DFT results

When CsIrSe2 [P63/mmc, No. 194] is calculated with r2SCAN, the E_form is -0.7 eV/atom.
When Y2HfP3 [I4/mmm, No. 139] is calculated with HISS+SOC, the theoretical energy band gap is 0.0 eV.
We ran r2SCAN+D3(BJ) on AlGa2P3Ge3S3 [P31m, No. 157] and found that its E_form is -0.5 eV/atom.
We ran HSE06 on TiNbB2 [Pm, No. 6] and found that its DOS within ~0.4 eV of EF is 0.296 states/eV per atom, its frequency of the highest optical mode at Γ in the computed cell is 718.0 cm⁻¹ and its ΔH_mix relative to NbB (Cmcm) and TiB (Cmcm) is -10.96 meV per atom.
When SiSb2Se4 [R-3m, No. 166] is calculated with rev-vdW-DF2, the volume per atom is 25 Å³/atom.
We ran LDA on Zr2NiPb [P21/m, No. 11] and found that its DOS within ~0.2 eV of EF is 1.063 states/eV per atom.
When Be2HgZn3Te6 [P3m1, No. 156] is calculated with PBEsol, the softest optical mode frequency at q = 0 (negative if unstable) is 18.82 cm⁻¹.
When MoSi2-type Ti2Pd [I4/mmm] is calculated with r2SCAN, the E_form is -0.5 eV/atom.
When LaNiSi2 [R-3m] is calculated with HSE06, the DOS within ~0.2 eV of EF is 0.306 states/eV per atom and the average band velocity magnitude at EF is 6.841 10⁵ m/s.
When CsKHfF6 [P312] is calculated with r2SCAN, the theoretical energy band gap is 7.6 eV.
We ran r2SCAN+rVV10 on Ti2V2NiZn [I-4m2, No. 119] and found that its E_form is -0.1 eV/atom.
When TcAgF6 [R-3, No. 148] is calculated with MACE-MPA-0 (machine-learned potential) (remark: without LO-TO splitting), the highest Γ-point phonon frequency is 544 cm⁻¹.
We ran LDA on CdSiBi2 [I-42d] (+2% uniaxial strain along [100]) and found that its ΔE vs. the undeformed cell is 1.481 meV per atom and its stress along the uniaxial loading direction (positive for tension) is 0.764 GPa.
We ran PBEsol on beta-molybdenum digermanide [I4/mmm, No. 139] (under uniaxial strain of +1.6% in the [001] direction) and found that its softest optical mode frequency at q = 0 (negative if unstable) is 190.7 cm⁻¹.
When Pb2Sn2HgS5 [Cm, No. 8] (biaxially strained by -0.75% in the (010) plane) is calculated with HSE06 (remark: without LO-TO splitting), the highest Γ-point phonon frequency is 348 cm⁻¹.
When Ir6Zn3AlGa2 [Immm, No. 71] is calculated with LDA (remark: doubtful: it includes the strain energy of another functional's geometry), the E_form is -0.5 eV/atom.
We ran N12 on LuCuO2 [R-3m, No. 166] and found that its softest optical mode frequency at q = 0 (negative if unstable) is 107.9 cm⁻¹, its one-third of the trace of the high-frequency dielectric tensor is 4.654, its zero-frequency electronic refractive index (directional average) is 2.157 and its optical birefringence (extraordinary minus ordinary) is -0.131.
We ran WC on LiMgHgSb [F-43m] and found that its theoretical energy band gap is 0.2 eV.
We ran r2SCAN on cadmium sulphide [P42/mnm, No. 136] (under uniaxial strain of -1.2% in the [110] direction) and found that its ΔE vs. the undeformed cell is 0.485 meV per atom and its stress along the uniaxial loading direction (positive for tension) is -0.482 GPa.
When ScTiNbAu [P4mm, No. 99] is calculated with r2SCAN, the E_form is -0.3 eV/atom.
When SrCaAu2Ga2 [P-3m1, No. 164] is calculated with PBEsol, the ρ0λ along c is 18.15 10⁻¹⁶ Ω m².
When HgGaSe2 [R-3m] is calculated with PBEsol, the volume per atom is 21 Å³/atom.
We ran HSE06 on Sc3Y2GaN6 [P-6m2, No. 187] and found that its theoretical energy band gap is 2.3 eV.
When Pb4SnSe2Te3 [R3m, No. 160] (biaxially strained by -4.5% in the (0001) plane) is calculated with HSEsol+SOC, the volume per atom is 29 Å³/atom.
When Ta2WNb2C5 [P3m1] is calculated with WC, the DOS within ~0.2 eV of EF is 0.664 states/eV per atom.
We ran PBEsol on Ti4Fe [I4/m, No. 87] (under 12 GPa pressure) (remark: without LO-TO splitting) and found that its highest Γ-point phonon frequency is 319 cm⁻¹.
When Ni2PtMn [P4/mmm, No. 123] is calculated with SOGGA, the E_form is -0.2 eV/atom.
We ran PBEsol on InGa3NAs3 [Cm] and found that its polycrystalline longitudinal sound velocity is 4.654 km s⁻¹, its polycrystalline transverse sound velocity is 2.526 km s⁻¹ and its θD from the mean sound velocity is 305.7 K.
When IrNiIn4 [P4/mmm] is calculated with HSE06, the softest optical mode frequency at q = 0 (negative if unstable) is 83.59 cm⁻¹.
When RhAsSe [Pca21, No. 29] is calculated with PBEsol, the B0 is 151 GPa.
We ran r2SCAN on rhodium metal [R-3m, No. 166] and found that its softest optical mode frequency at q = 0 (negative if unstable) is 117.4 cm⁻¹.
When Cs3RbNa2As2 [P3m1, No. 156] is calculated with LDA, the directionally averaged hole effective mass (harmonic mean) is 1.883 m_0.